Computed values

r²SCAN predicts that HfNiRuAl [F-43m] has a small-sphere absorption in water over the 400–700 nm range of 12 μm²/μm³ and a small-sphere absorption in water over the 700–1350 nm range of 7.3 μm²/μm³.